Computed values

bare TiN(100) versus amorphous SiO2 with 4.1 OH per nm², initial uptake of RuO4 after the inhibitor pivalic acid (100 Pa; a full layer wherever it stays), precursor at 10 Pa by transition-state theory on optB88-vdW//r2SCAN+rVV10 (no better than guessing on published processes) (remark: r2SCAN+rVV10 missed its lab check on sticking probabilities; first steps on ideal surfaces, not a film's selectivity; one patch of a glass that a learned potential made; the limits are for a further step that takes 1 s or no time; the slab has a lower form; this approach missed its lab check on selectivity; uptake on TiN(100) is rough) => lower limit of log10(uptake rate on TiN(100) / uptake rate on SiO2) at 150 °C -0.8, upper end of the estimated range of log10 of the TiN(100)-to-SiO2 uptake rate ratio at 150 °C 22.2